DFT results

We ran DFT-r2SCAN on the (10$\bar{1}$2) facet of Zr (zirconium) [P6$_{3}$/mmc] (Zr-terminated, with 2 Zr beneath) and found that its directionally averaged tensile surface stress is 1.5 N/m.
When the (10$\bar{1}$) facet of Tm(OH)$_{2}$Cl [P2$_{1}$/m] (O-terminated, with H beneath) is calculated with r2SCAN+rVV10 (remark: 4f levels left out), the directionally averaged tensile surface stress is 1.3 N/m.
We ran DFT-r2SCAN on the (111) facet of ScCoC$_{2}$ [P4/nmm] (C-terminated, with ScC beneath) and found that its directionally averaged tensile surface stress is 2.3 N/m.
When the (100) facet of Mg$_{3}$RhPd$_{2}$ [P4/mmm] (terminated by a half-occupied layer of Mg, with RhPd$_{2}$ beneath) is calculated with DFT-r2SCAN, the directionally averaged tensile surface stress is 1.2 N/m.
We ran DFT-r2SCAN on the (110) facet of GdAl [Pbcm] (Gd-terminated, with Gd and Gd beneath) and found that its directionally averaged tensile surface stress is 1.1 N/m.
We ran DFT-r2SCAN on the (10$\bar{1}$0) facet of Tb$_{5}$Si$_{3}$B [P6$_{3}$/mcm] (Si-terminated, with Tb beneath) and found that its directionally averaged tensile surface stress is 1.0 N/m.
When the (110) facet of ScCu$_{4}$In [F$\bar{4}$3m] (terminated by a half-occupied layer of Cu, with ScCu$_{2}$In beneath) is calculated with DFT-r2SCAN, the directionally averaged tensile surface stress is 1.4 N/m.
We ran DFT-r2SCAN on the (100) surface of DyNiBi [F-43m] (ending in half a plane of Ni over DyBi) (remark: 4f levels left out) and found that its directionally averaged tensile surface stress is 0.0 N/m.